Computed values

Calculations on a Zn atom (bonded to 4 O; 2.48 Å from the defect) at interstitial H (charge +1; as a hydroxyl; nearest metals Zn at 2.4 Å, Zn at 2.5 Å, Zn at 2.7 Å, In at 3.1 Å and Ga at 3.4 Å) in InGaZnO4 (amorphous, low density, 5.53 g/cm³) with LAK on r2SCAN geometries (remark: such values missed their lab check; a learned potential made the glass; includes a lasting rearrangement of the glass) yield a ⁶⁷Zn quadrupole coupling constant (C_Q) of 17.6 MHz.
With HSE06 on r2SCAN geometries, we obtain for a Zn atom (bonded to 4 O; 2.34 Å from the defect) at an O vacancy holding one H (charge +1; as H on metal; the missing O was bonded to 1 In and 3 Zn; nearest metals In at 1.9 Å, Zn at 2.0 Å, Zn at 2.0 Å, Zn at 2.3 Å and Zn at 3.4 Å) in amorphous ternary oxide containing indium and zinc in a mole ratio of 1 to 3 (remark: such values missed their lab check; a learned potential made the glass; includes a lasting rearrangement of the glass) a ⁶⁷Zn quadrupole coupling constant (C_Q) of 23.8 MHz.
Calculations on a Zn atom (bonded to 4 O; 3.73 Å from the defect) at an O vacancy holding one H (charge -1; as H on metal; the missing O was bonded to 1 Ga and 3 Zn; nearest metals Zn at 1.5 Å, Zn at 1.6 Å, Zn at 1.8 Å, Zn at 2.0 Å and Zn at 3.3 Å) in amorphous ternary oxide containing gallium and zinc in a mole ratio of 1 to 2 with LAK on r2SCAN geometries (remark: such values missed their lab check; a learned potential made the glass; metals trap two of the electrons, and in HSE06 such forms are almost never as stable as charge +1) yield a ⁶⁷Zn quadrupole coupling constant (C_Q) of 12.2 MHz.
With r2SCAN with semicore states, we obtain for a Zn atom (bonded to 4 O at 1.88 to 2.10 Å) in amorphous InGaZnO_x (In/Ga/Zn molar ratio 3/1/2) (defect-free, melt-quenched sample 6) (remark: such values missed their lab check; a learned potential made the glass) a ⁶⁷Zn quadrupole coupling constant (C_Q) of -21.3 MHz.